First-principles data

| Compound | Space group | Functional | Remark | C$_{11}$ [GPa] | C$_{12}$ [GPa] | C$_{13}$ [GPa] | C$_{33}$ [GPa] | C$_{44}$ [GPa] |
|---|---|---|---|---|---|---|---|---|
| Pb$_3$HgSe$_2$Te$_2$ | R3m | PBEsol | doubtful: the cell is unstable against strain in DFT | 50.31 | 60.50 | 39.57 | 64.76 | -19.83 |